Calculations on TiCu2Ga (Fm-3m) with DFT-HSE06 yield an electronic DOS in a window of about ±0.2 eV centered on the Fermi energy of 0.297 states/eV per atom and a ⟨vF⟩ of 7.179 10⁵ m/s. Calculations on Ta5Cr (P-3m1) with DFT-PBEsol yield an electronic DOS in a window of about ±0.2 eV centered on the Fermi energy of 1.170 states/eV per atom. With DFT (LDA), we obtain for Mo2Ag2CuAl3 (P4mm) an electronic DOS in a window of about ±0.2 eV centered on the Fermi energy of 0.531 states/eV per atom. Calculations on Ir5Ni (Amm2) with BLYP yield an electronic DOS in a window of about ±0.2 eV centered on the Fermi energy of 1.363 states/eV per atom. With r²SCAN-L, we obtain for PdPt3GeSi3 (R3m) an electronic DOS in a window of about ±0.2 eV centered on the Fermi energy of 0.189 states/eV per atom. Calculations on LaFe2Ge (P63/mmc) with DFT-HSE06 (remark: doubtful: the cell isn't fully relaxed) yield an electronic DOS in a window of about ±0.2 eV centered on the Fermi energy of 0.289 states/eV per atom, a spin polarisation near the Fermi level of 33.59 %, a Voigt–Reuss–Hill shear modulus of 39.66 GPa, an E_VRH of 100.0 GPa, an elastic modulus C11 of 167.8 GPa and an elastic modulus C12 of 50.07 GPa. With r²SCAN-L, we obtain for Y2Ga2Ge2N (I4/mmm) (at 7.5 GPa) an electronic DOS in a window of about ±0.2 eV centered on the Fermi energy of 0.358 states/eV per atom. Calculations on CrMoCN (P3m1) (+1% biaxial strain in the (0001) plane) with DFT-PBEsol yield an electronic DOS in a window of about ±0.2 eV centered on the Fermi energy of 0.499 states/eV per atom, a ⟨vF⟩ of 4.063 10⁵ m/s, a total energy per atom referenced to zero strain of 3.917 meV per atom and an average in-plane normal stress (+ tensile, − compressive) of 7.042 GPa. Calculations on Rh2MnGa (Fm-3m) with LAK yield an electronic DOS in a window of about ±0.2 eV centered on the Fermi energy of 0.498 states/eV per atom, a ⟨vF⟩ of 3.815 10⁵ m/s, a spin polarisation near the Fermi level of 54.30 % and a maximum spin magnetic moment on a single atom of 3.822 μ_B. With optB88-vdW, we obtain for LaPtO4 (P-1) an electronic DOS in a window of about ±0.2 eV centered on the Fermi energy of 0.553 states/eV per atom. With r²SCAN+rVV10, we obtain for MoRh2 (I4/mmm) an electronic DOS in a window of about ±0.2 eV centered on the Fermi energy of 0.746 states/eV per atom and a ⟨vF⟩ of 5.626 10⁵ m/s. With r²SCAN+rVV10, we obtain for YLuSb (P4/nmm) an electronic DOS in a window of about ±0.2 eV centered on the Fermi energy of 0.705 states/eV per atom.